Formula & System & Functional & Remark & Bond length F-Hf [Å] & Hydrogen-bond length from H to its acceptor (accepted from Br) [Å] \\
\hline
amorphous HfO$_2$ with a surface fluorine density of 6.7 nm⁻² & surface F atom (bonded to Hf; accepting an H bond from Br; 1.5 Å below the adsorbate-free surface's top heavy atom) beside intact adsorbed HBr, adsorbate coverage of 0.84 per nm² & r2SCAN+rVV10 & one small patch, and a learned potential made the glass; the surface is metastable, as it has a lower form; at best metastable, as a reacted form is lower; a bond of the surface opens & 2.04 & 1.30 \\